We ran r2SCAN on HSE06 geometries on a Ta atom occupying an Al lattice site in alpha-aluminium oxide (space group R-3c) (charge 0, spin 1, about C3 symmetry, nucleus: O with 3 Al at 1.84 to 2.01 Å and 1 Ta at 2.11 Å, 2.11 Å from the atom with the most spin, mean of 3 alike) (remark: in a test radical the isotropic part was over 25% off the all-electron value) and found that its a_iso(¹⁷O) is -3.94 MHz and its anisotropic ¹⁷O hyperfine coupling constant b (A∥ = a + 2b) is -1.39 MHz.